Computed values

Pt3Si (space group Pnma), (001) surface, 13.8 Å film
functional: r2SCAN meta-GGA
surface energy: 1.78 J/m2

tungsten(VI) oxytetrachloride (WOCl4) (space group I4, #79), point defect Ta_W, 1 in 5
functional: DFT-LDA
remark: doubtful: it includes the strain energy of another functional's geometry
substitution energy: -0.63 eV

ScNbPd6 (space group P4/mmm, #123), point defect Pt_Pd (next to 4 Nb and 8 Pd), 1 in 24
functional: r2SCAN meta-GGA
substitution energy: -0.48 eV

Ti4NiPt3Ge4 (space group P-43m, #215)
functional: HISS
volume: 16.5 Å³/atom

SrAu4Sn (space group F-43m), La substituting for Sr, 1 in 4
functional: DFT (PBEsol)
remark: doubtful
substitution energy: -0.59 eV

Zr4SnSe5Te5 (space group P3m1, #156), point defect V_Se⁰ (site 2 of 5), 45-atom cell
functional: rVV10
density of states within about 0.4 eV of the Fermi level: 0.424 states/eV per atom

MoFePt14 (space group P4/mmm, #123), point defect V_Pt⁰ (site 4 of 5), 32-atom cell
functional: HSE06 hybrid DFT
density of states within about 0.4 eV of the Fermi level: 0.630 states/eV per atom
spin polarisation near the Fermi level: -15.60 %
net spin moment of the cell: 13.65 μB
largest spin moment on one atom: 3.851 μB

Y2ScCu3 (space group P4/mmm), (101) surface, 15.9 Å film
functional: HSE06 hybrid DFT
density of states within about 0.2 eV of the Fermi level: 0.567 states/eV per atom